Simulation summary

crystal, symmetry, functional, magnetization M [μB per atom]
LaGeSb, Cmcm, r2SCAN+rVV10, 0.00
La4AgTe3, P2/c, r2SCAN+rVV10, 0.00
Ag2ZnSiS4, I-4, HSE06+D3, 0.00
CsHg, P-1, r2SCAN+rVV10, 0.00
SrZn5, Pnma, r2SCAN, 0.00
NaLaCuTe4, P4/nmm, r2SCAN+rVV10, 0.00
Mg3Cd8SnTe12, P1, HSEsol, 0.00
SrMg24Zn7S32, P-43m, r2SCANh, 0.00
Zn2SnSiP4, I-4, r2SCAN+rVV10, 0.00
YNbN2, P6_3/mmc, HSE06, 0.00
BiSnSe2F, P4/nmm, r2SCAN+rVV10, 0.00
Ba4Ta2O9, P321, HSE06, 0.00
ordered Hf0.5Ti1.5N, Amm2, r2SCAN, 0.00
BiO(NO3), Aem2, r2SCAN+D4, 0.00
CoNb2O6, P4_2/mnm, r2SCAN+rVV10, 0.00
FeAl2O4, I41/amd, r2SCAN, 0.00